Computed values

formula, space group, system, theory, electronic DOS in a window of about ±0.2 eV centered on the Fermi energy [states/eV per atom]
orthorhombic Ga3AlN2As2, No. 35, (001) in-plane biaxial strain of +1%, SCAN, 0.082